Relaxed structures from a DFT study of Os on Si's site in Si3N4 (P63/m)

They can include metastable forms, forms that only their symmetry keeps from distorting, and reference structures, such as a clean host or a free molecule. Many lattices were held, and may come from another functional. Learned potentials proposed many of the starting structures, and made any amorphous part.

A supercell with the defect (96 N, 1 Os and 71 Si atoms, charge +2), relaxed in HSE06:
168
Lattice="0 -13.173 0 11.4082 -6.5865 0 -3.8027 6.5865 11.6245" pbc="T T T"
N 8.64 -15.357 0.721
Si 5.524 -14.662 0.724
Os 2.493 -14.254 0.727
Si 10.035 -14.325 0.719
N 5.117 -12.975 0.724
N 1.366 -11.221 0.727
N 8.983 -11.202 0.721
Si -0.234 -10.493 0.726
Si 7.4 -10.501 0.724
N 0.003 -8.785 0.726
N 7.606 -8.79 0.727
N 4.825 -8.744 0.731
Si 1.589 -8.108 0.729
Si 9.192 -8.112 0.727
Si 6.238 -7.738 0.735
N 1.417 -6.38 0.728
N 9.025 -6.389 0.727
N 5.2 -4.641 0.732
Si 3.613 -4.014 0.73
N 3.916 -2.237 0.726
N 0.939 -2.137 0.727
N 10.39 -17.588 2.183
Si 7.853 -15.864 2.18
N 6.274 -15.12 2.187
N 10.004 -13.377 2.168
Si 5.182 -12.003 2.19
Si 9.809 -11.657 2.173
Si 2.21 -11.533 2.207
N 3.812 -10.955 2.175
N 6.591 -11.016 2.171
Si 4.024 -9.23 2.183
N 2.42 -8.572 2.18
N 10.019 -8.559 2.191
N 6.21 -6.797 2.188
Si 1.376 -5.438 2.182
Si 8.992 -5.445 2.184
Si 6.036 -5.08 2.192
N 0.001 -4.39 2.176
N 2.783 -4.406 2.179
N 7.616 -4.397 2.178
Si 0.169 -2.685 2.226
N 2.4 -13.324 2.3
N 8.64 -15.356 3.631
Si 5.412 -14.685 3.634
Si 10.031 -14.322 3.619
N 5.183 -12.966 3.627
N 8.981 -11.202 3.623
Si -0.233 -10.486 3.644
Si 7.394 -10.504 3.631
N 0 -8.777 3.631
N 4.821 -8.754 3.636
N 7.6 -8.79 3.635
Si 1.59 -8.107 3.637
Si 9.184 -8.108 3.648
Si 6.229 -7.742 3.642
N 1.414 -6.38 3.631
N 9.016 -6.385 3.639
N 5.187 -4.618 3.63
Si 3.604 -3.931 3.638
N 1.014 -2.167 3.648
N 3.814 -2.201 3.601
N 1.361 -11.192 3.654
Si 2.432 -1.196 3.746
Si 5.177 -12.016 5.089
Si 2.209 -11.643 5.109
N 3.798 -10.975 5.08
N 6.583 -11.005 5.078
Si 4.013 -9.257 5.088
N 2.425 -8.558 5.086
N -1.407 -6.786 5.063
N 6.199 -6.791 5.088
Si 1.381 -5.431 5.085
Si 8.983 -5.435 5.092
Si -1.594 -5.062 5.075
Si 6.017 -5.069 5.091
N 0 -4.389 5.083
N 2.784 -4.407 5.082
N 7.605 -4.392 5.085
Si 0.199 -2.675 5.113
Si 7.82 -2.68 5.077
N -1.379 -1.971 5.094
N 6.234 -1.966 5.08
N 2.394 -0.201 5.132
N -1.025 2.177 5.094
N 8.624 -15.347 6.527
N 5.204 -12.969 6.535
N 8.976 -11.2 6.525
Si -0.215 -10.497 6.544
Si 7.388 -10.497 6.531
N -0.002 -8.781 6.545
N 4.822 -8.761 6.536
N 7.602 -8.783 6.54
Si 1.592 -8.105 6.536
Si 9.191 -8.107 6.547
Si -1.381 -7.742 6.497
Si 6.224 -7.741 6.539
N 1.406 -6.38 6.536
N 9.016 -6.381 6.546
N 5.178 -4.614 6.538
Si 3.593 -3.916 6.541
N 3.8 -2.198 6.531
Si 5.392 -1.519 6.533
N 1.37 -11.201 6.553
N 1.018 -2.176 6.554
Si 2.421 -1.158 6.58
N -1.407 -6.787 7.946
Si 5.179 -12.021 7.988
N 3.802 -10.977 7.991
N 6.581 -11 7.983
Si 4.02 -9.263 7.986
N 2.431 -8.552 7.991
N 6.198 -6.789 7.989
Si 1.375 -5.429 7.983
Si -1.595 -5.056 7.969
Si 6.013 -5.067 7.989
N -0.005 -4.389 7.999
N 2.781 -4.418 7.992
N 7.606 -4.389 7.995
Si 0.206 -2.672 8.004
Si 7.805 -2.677 7.967
N -1.378 -1.972 7.998
N 6.226 -1.971 7.984
N 2.396 -0.202 8.014
Si -2.422 1.154 7.994
Si 2.214 1.522 8
N -1.02 2.182 8.002
Si -1.372 -7.782 9.331
Si 7.372 -10.486 9.433
N 4.837 -8.769 9.435
N 7.605 -8.778 9.447
Si 1.61 -8.098 9.436
Si 6.229 -7.735 9.437
N 1.382 -6.379 9.446
N -2.441 -4.605 9.425
N 5.179 -4.617 9.443
Si 3.593 -3.919 9.441
N 3.797 -2.205 9.443
Si -2.214 -1.52 9.445
Si 5.382 -1.521 9.431
N -2.388 0.207 9.45
N 5.211 0.201 9.44
Si -0.2 2.657 9.446
N -2.789 4.42 9.43
N 0.011 -8.786 9.476
N 1.019 -2.169 9.452
Si 2.426 -1.157 9.457
N 1.383 1.971 9.458
N -1.403 -6.738 10.778
Si 5.19 -12.031 10.896
N 3.814 -10.983 10.898
N 6.588 -11.002 10.894
Si 4.051 -9.276 10.886
N 2.471 -8.533 10.884
N 6.201 -6.791 10.893
Si 1.38 -5.417 10.883
Si 6.007 -5.071 10.893
Si -1.594 -4.946 10.872
N 0.009 -4.369 10.905
N 2.789 -4.429 10.901
N 7.606 -4.39 10.9
Si 7.775 -2.686 10.853
Si 0.22 -2.645 10.904
N -1.383 -1.986 10.902
N 6.216 -1.972 10.888
N 2.407 -0.21 10.906
Si -2.427 1.148 10.897
Si 2.233 1.508 10.896
N -1.02 2.181 10.904
